Computed values

* an O vacancy in amorphous InGaZnO4 of low density (5.24 g/cm³), 168-atom sample no. 8: r2SCAN + transition-state theory (remark: a learned potential made the glass; not checked against measurements) Ea(D) of the defect (q = +2, 100–400 °C) 1.64 eV, log10 D0 (cm²/s), q = +2, 100–400 °C -0.9